Simulation summary

Ba₂OTe (space group P4/nmm), -2% biaxial strain in the (001) plane by SCAN0 => strong optical absorption onset E_onset at 10 μm⁻¹ 4.409 eV, reflectance R at λ = 589 nm 13.73 %, n(589 nm) 2.178, Im(ñ) at 589 nm 0.000, n(193 nm) 2.597, Im(ñ) at 193 nm 1.262